ωB97X-D3(BJ) predicts that the gas-phase addition W((CH3)3CN)2(N(CH3)2)2 + SiH2Cl2 → W(SiH2ClNC(CH3)3)((CH3)3CN)(N(CH3)2)2Cl has a ΔS of reaction at 1 bar and 298 K of -222.1 J/(mol K) and a zero-point vibrational energy contribution to the heat of reaction of 13.0 kJ mol⁻¹.
ωB97X-D3(BJ) gives Cu(acac)2(g) + CH3(g) → Cu(CH3C(O)CHC(CH2)O)(acac)(g) + CH4(g) (acac: acetylacetonate) a ΔS of reaction at 1 bar and 298 K of -3.3 J/(mol K).